DFT results

Calculations on the (10-10) surface of NaNbTe2 [P63/mmc] with r²SCAN+rVV10 yield a surface energy of 0.50 J/m².

With vdW-DF3-opt2, we obtain for LaY2C4 [C2/m] a formation energy of -0.25 eV per atom.